Simulation summary

Task: estimate the PBEsol (partly with r2SCAN force constants) + T-matrix and Boltzmann transport result for the Si vacancy in 4H-carborundum (polytype 4H, site Si_h, q = +2, N<sub>def</sub> = 1E20 cm^-3, carrier scattering excluded) (remark: the same calculation in r2SCAN missed its lab check on dopants that give free carriers; the defect's scattering is probably a little low; the change in the bonds probably reaches beyond the atoms calculated; from a small supercell, whose images affect the defect strongly; a lower structure may have been missed; this charge state may not be the stable one; sensitive to a small gap between the defect's levels).
Answer: in-plane (⊥ c) lattice thermal conductivity at room temperature 130 W/m·K and c-axis lattice thermal conductivity κ<sub>L</sub> at room temperature 121 W/m·K